* MgZn7Se8 (F-43m): r2SCAN bulk modulus B0 63 GPa
* Ba3Sn2O7 (I4/mmm): HSE06 with spin-orbit coupling where it matters, at 300 K electron density-of-states effective mass (HSE06) 0.38 m_e
* Ba7PbGa32O56 (C2): HSE06 computed band gap in the presence of spin-orbit coupling 4.25 eV
* RbSnF3 (rubidium tin fluoride) (R-3): G0W0 with spin-orbit coupling computed VBM–CBM gap 6.7 eV
* Ta7Nb (I4/mmm), (114) surface: r2SCAN surface energy 2.5 J/m^2
* Rb4CdP2 (R-3m): HSE06 computed VBM–CBM gap 1.3 eV
* NaCl-type ScBi, (100)-oriented surface: r2SCAN H adsorption energy (r2SCAN) 0.70 eV, S adsorption energy (r2SCAN) -0.95 eV, r2SCAN-calculated ΔΔE_ads(H − S) 1.65 eV
* Zr5Sb3S (P63/mcm): PBEsol bulk modulus B0 128 GPa